Simulation summary

According to hybrid DFT (HSE06), a substitutional Se atom adjacent to a substitutional S atom in Si (charge +1, spin 1/2, about C3v symmetry, nucleus: Si with 4 Si at 2.35 to 2.36 Å, 4.62 Å from the atom with the most spin, mean of 3 alike) (remark: probably depends on the cell's size; sensitive to the k-mesh; the isotropic part lacks core polarization) has an isotropic ²⁹Si hyperfine coupling a of -13.3 MHz and an axial ²⁹Si hyperfine coupling b (A∥ = a + 2b) of -0.41 MHz. According to PBEsol on HSE06 geometries, a substitutional vanadium impurity at the Si site adjacent to a substitutional F impurity at the C site in 4H-SiC (P63mc) (4H polytype, charge -1, spin 3/2, on the hexagonal site of Si and the quasi-cubic site of C, about Cs symmetry, nucleus: Si with 4 C at 1.84 to 1.91 Å, 3.08 Å from the atom with the most spin, mean of 2 alike) (remark: the isotropic part lacks core polarization) has an isotropic ²⁹Si hyperfine coupling a of -15.8 MHz and an axial ²⁹Si hyperfine coupling b (A∥ = a + 2b) of -0.36 MHz.